Q: What does r²SCAN give for monoclinic Ba₃Cr₂MnRu₃H₁₈ (space group #9)?
A: The magnetic moment per atom is 0.00 μB/atom.

Task: estimate the r2SCAN+U result for hexagonal CuFeSc₂O₅ (space group #187) (remark: the magnetic order is undecided).
Answer: magnetic moment per atom 0.19 μB/atom

Task: estimate the r²SCAN result for monoclinic TaMoCrC (space group #14).
Answer: magnetic moment per atom 0.34 μB/atom

Q: What does r²SCAN give for trigonal Ag₁₁Mg₁₁Fe₃AlO₃F₃₉ (space group #143) (remark: the magnetic order is undecided)?
A: The magnetic moment per atom is 0.07 μB/atom.

Task: estimate the r2SCAN+U result for Ce2Cl4F (space group Ama2).
Answer: magnetic moment per atom 0.00 μB/atom

Task: estimate the r²SCAN result for Sr2ThSe4 (space group P21/c).
Answer: magnetic moment per atom 0.00 μB/atom

Q: What does r²SCAN give for tetragonal CuZn₂(PO₄)₂ (space group #108)?
A: The magnetic moment per atom is 0.00 μB/atom.

Q: What does r²SCAN give for rhombohedral Co₃RhSi₂ (space group #166) (remark: the magnetic order is undecided)?
A: The magnetic moment per atom is 0.55 μB/atom.

Task: estimate the r²SCAN result for monoclinic ZrNb₅C₆ (space group #12).
Answer: magnetic moment per atom 0.00 μB/atom

Q: What does r²SCAN give for monoclinic Ba₄Zn₃Fe₂Ge₃O₁₆ (space group #4)?
A: The magnetic moment per atom is 0.00 μB/atom.

Q: What does r2SCAN+U+rVV10 give for trigonal LiFe₃O₂Cl₆ (space group #164)?
A: The magnetic moment per atom is 0.00 μB/atom.

Q: What does r²SCAN give for tetragonal ScFe₂Ir₄Zn (space group #123)?
A: The magnetic moment per atom is 1.13 μB/atom.

Task: estimate the r²SCAN result for monoclinic chromium(II) sulfide.
Answer: magnetic moment per atom 0.00 μB/atom

Task: estimate the r²SCAN result for trigonal Fe₄RhPd (space group #156).
Answer: magnetic moment per atom 2.25 μB/atom

Q: What does r2SCAN+rVV10 give for triclinic SnMoSe₅ (space group #1)?
A: The magnetic moment per atom is 0.00 μB/atom.

Task: estimate the r²SCAN result for tetragonal KNiO₂ (space group #122).
Answer: magnetic moment per atom 0.00 μB/atom

Task: estimate the r²SCAN result for orthorhombic Cu₃AlO₆ (space group #59).
Answer: magnetic moment per atom 0.00 μB/atom

Task: estimate the r²SCAN result for monoclinic Sr₃ZrO₅ (space group #5).
Answer: magnetic moment per atom 0.00 μB/atom

Q: What does r²SCAN give for rhombohedral MgNbO₃ (space group #161)?
A: The magnetic moment per atom is 0.20 μB/atom.

Q: What does r2SCAN+U+rVV10 give for orthorhombic CrSn₂O₆ (space group #31) (remark: the magnetic order is undecided)?
A: The magnetic moment per atom is 0.22 μB/atom.

Q: What does r²SCAN give for monoclinic Mn₃ZnN (space group #11)?
A: The magnetic moment per atom is 0.00 μB/atom.

Q: What does r²SCAN give for cubic Sc₂Pd₃PtGa₂ (space group #224)?
A: The magnetic moment per atom is 0.00 μB/atom.

Task: estimate the r2SCAN+rVV10 result for orthorhombic PO₂F (phosphenic fluoride) (space group #19).
Answer: magnetic moment per atom 0.00 μB/atom

Q: What does r²SCAN give for trigonal HfV₂Co (space group #156)?
A: The magnetic moment per atom is 0.00 μB/atom.

Task: estimate the r²SCAN result for triclinic VMoCoAgZnSi (space group #1) (remark: the magnetic order is undecided).
Answer: magnetic moment per atom 0.00 μB/atom

Q: What does optB86b-vdW give for Cu3Te4Cl4 (space group Fddd) (remark: the magnetic order is undecided)?
A: The magnetic moment per atom is 0.08 μB/atom.

Task: estimate the r²SCAN result for tetragonal Ti₃Ag₂Ge₃ (space group #123).
Answer: magnetic moment per atom 0.00 μB/atom

Q: What does r²SCAN give for cubic LiPdH₃ (space group #221)?
A: The magnetic moment per atom is 0.00 μB/atom.

Q: What does r2SCAN+U give for monoclinic WO₂ (tungsten dioxide) (space group #15)?
A: The magnetic moment per atom is 0.67 μB/atom.

Task: estimate the r2SCAN+rVV10 result for rhombohedral Ni₂Se₃ (space group #148).
Answer: magnetic moment per atom 0.06 μB/atom

Task: estimate the r2SCAN+rVV10 result for hexagonal Li₄Tl₂BiSb (space group #194).
Answer: magnetic moment per atom 0.00 μB/atom

Q: What does r²SCAN give for monoclinic ClF₃ (chlorine trifluoride) (space group #14)?
A: The magnetic moment per atom is 0.00 μB/atom.